formula & space group & theory & result \\
\hline
ThCuSn & Imm2 & DFT (r2SCAN) & formation enthalpy -0.50 eV/atom \\
NdRe$_{4}$Si$_{2}$ & Cmmm & DFT (r2SCAN) & formation enthalpy -0.47 eV/atom \\
LiSeH & Cc & r2SCAN+rVV10 & net magnetic moment μ 0.00 μ_B/atom \\
ordered In$_{0.5}$Ga$_{0.5}$S & Cm & r2SCAN+rVV10 & formation enthalpy -0.68 eV/atom \\